Calculated properties

| compound | system | theory | remark | minimum segregation energy over all sites, relative to the most stable bulk Rh site (negative if bound) [eV] |
|---|---|---|---|---|
| Mg at the grain boundary of a Σ5 (001) twist bicrystal of fcc Rh | boundary loaded with 1.38 solute atoms per nm² | PBEsol | the same calculation in r2SCAN missed its lab check | -0.49 |